DFT results

Sc2ZrRh5B2 (P4/mbm) by DFT-r2SCAN → permittivity at 633 nm (ε1) 5.1, permittivity at 633 nm (ε2) 17
Co3Sn7 (Im-3m) by DFT-r2SCAN → permittivity at 633 nm (ε1) 7.6, permittivity at 633 nm (ε2) 33
CuNiHfSc (F-43m) by DFT-r2SCAN → permittivity at 633 nm (ε1) 0.51, permittivity at 633 nm (ε2) 8.8
Al3Ru2La (Cmcm) by DFT-r2SCAN → permittivity at 633 nm (ε1) -6.4, permittivity at 633 nm (ε2) 14